Simulation summary

VPO5 (P42/mbc) was studied in hybrid DFT (HSE06), where its calculated band gap equals 3.42 eV.

Within DFT (r2SCAN), Rb2AgRuF6 (No. 225) (on the lattice of Rb2KRuF6) (remark: doubtful: the average over energy may be far from the value at the Fermi level itself, and can even change the other way) is found to have a density of states within about 0.2 eV of the Fermi level of 0.835 states/eV per atom.

Be4FeGe (F-43m) was studied in MACE-MPA-0 (machine-learned potential), where its bulk modulus equals 197 GPa.

Within DFT (PBEsol), Ga4AlBAs6 (No. 156) (on the lattice of Ga4AlBP6) is found to have an elastic constant C33 of 231.2 GPa, an elastic constant C44 of 39.45 GPa, a Poisson's ratio (Hill average) of 0.335, a longitudinal speed of sound in a polycrystal of 5.801 km/s, a transverse speed of sound in a polycrystal of 2.892 km/s and an elastic Debye temperature of 363.9 K.